antimony trichloride difluoride (SbCl$_3$F$_2$) in I-4 by r²SCAN+D4 → valence-band DOS effective mass 14.11 mₑ, splitting between the top two valence bands at the VBM 0.13 eV, minimum splitting between the top two valence bands near the VBM 0.03 eV, splitting between the spin-up and spin-down valence band maxima 0.00 eV